Crystal & Space group & System & Functional & Remark & Result \\
\hline
Al5P3Sb2 & Imm2 & neutral P vacancy (site 1 of 2), 50-atom cell, from the pure elements & mBEEF & doubtful: it includes the strain energy of another functional's geometry & formation energy 4.25 eV \\
Al2La3Mg & P-3m1, trigonal & - & r2SCAN & - & density of states within about 0.4 eV of the Fermi level 0.692 states/eV per atom \\
AsB3N2 & P3m1, trigonal & Te on the As site (Te_As) (site 2 of 2), 1 in 8 & HSE12s & doubtful & density of states within about 0.4 eV of the Fermi level 0.139 states/eV per atom \\
MoPt3 & I4/mmm, tetragonal & (100) facet, 7.7 Å film & PET-MAD-S 1.6 (machine-learned potential) & - & surface energy 2.41 J/m² \\
AlGeSc & I4/mmm, tetragonal & - & PET-OMat-S (machine-learned potential) & - & formation energy -0.58 eV per atom \\
O4Pb3Pd & I4/mmm, tetragonal & - & MACE-MPA-0 (machine-learned potential) & - & volume 16.8 Å³ per atom \\
zirconium monosulfide (ZrS) & - & (100)-cut slab, about 9 Å thick, with Te for the outermost S & TM & - & work function 3.91 eV \\
BaRhPdSb2 & P4/nmm & (100) surface, 9.4 Å film & PBEsol & - & density of states within about 0.2 eV of the Fermi level 0.685 states/eV per atom \\
ordered W0.4Mo0.6S1.8Se0.2 & - & freestanding sheet & optB86b-vdW & doubtful & ionization energy 5.86 eV \\
In6Mg2Sr & Immm, orthorhombic & - & PBEsol & - & elastic Debye temperature 182.1 K \\
InPt6W & P4/mmm, tetragonal & neutral antisite In on the Pt sublattice (In_Pt) (next to 4 In and 8 Pt), 32-atom cell & PBEsol & - & density of states within about 0.4 eV of the Fermi level 0.661 states/eV per atom \\
cesium hexabromouranate(IV) (Cs2UBr6) & Fm-3m, cubic & (111) facet, 6.4 Å film & HISS & doubtful & calculated band gap 4.46 eV \\